SbVS4 (space group P-6m2, hexagonal), FM state by PBE+D3(BJ) -> formation energy per atom -0.42 eV per atom